First-principles data

Within a fit to the RPA's screening (on r2SCAN's bands), NaGeB3 (space group Cm) is found to have a range-separation parameter μ of 1.27 Å⁻¹. tetragonal SrCu2As2 (space group I4/mmm) was studied in HSEsol, where its mean atomic volume equals 18.3 A^3/atom.